crystal & case & functional & remark & q(E$_F$ = E$_{VBM}$), a-Al$_2$O$_3$ [e] & q at E$_F$ = E$_{CBM}$ of amorphous Al$_2$O$_3$ [e] \\
\hline
substitutional silicon (Si_Al) near the interface in an amorphous Al$_2$O$_3$-on-SiO$_2$ stack, both layers amorphous & d = 1.0 Å from interface 2 into a-Al$_2$O$_3$, local coordination 4 × O & HISS & one site in one model; shallow levels aren't counted & 1 & -1 \\